Computed values

Compound, System, Method, Result
gaseous MoO2Cl(OEt)⁻, "doublet, anion of: chloro(ethoxo)dioxomolybdenum", ωB97X-D3(BJ), energy of zero-point vibrations 2.107 eV
gaseous HfCl2(OH)2⁻, "doublet, anion of: dichlorodihydroxohafnium", ωB97X-D3(BJ), energy of zero-point vibrations 0.730 eV; lowest harmonic wavenumber ν̃_min 48 cm-1; maximum harmonic wavenumber ν̃_max 3950 cm-1
gaseous NbOCl2, name: dichlorooxoniobium, ωB97X-D3(BJ), energy of zero-point vibrations 0.141 eV
gaseous pyrimidine⁺, "doublet, rearranged, cation of: pyrimidine", ωB97X-D3(BJ), energy of zero-point vibrations 2.133 eV
gaseous C2H3Cl, name: chloroethylene, ωB97X-D3(BJ), energy of zero-point vibrations 1.174 eV; lowest harmonic wavenumber ν̃_min 405 cm-1; maximum harmonic wavenumber ν̃_max 3275 cm-1
gaseous SiMe(OEt)3, name: triethoxy(methyl)silane, ωB97X-D3(BJ), energy of zero-point vibrations 6.887 eV
gaseous GeCl3(NEt2)⁻, "doublet, anion of: trichloro(diethylamino)germane", ωB97X-D3(BJ), energy of zero-point vibrations 3.890 eV
gaseous Mo(MeCp), name: (methylcyclopentadienyl)molybdenum, ωB97X-D3(BJ), energy of zero-point vibrations 3.018 eV